Computed values

When ordered Hg₀.₂₅Zn₀.₇₅Se [Pmn2₁, No. 31] is calculated with r2SCAN+rVV10, the bulk modulus K is 64 GPa.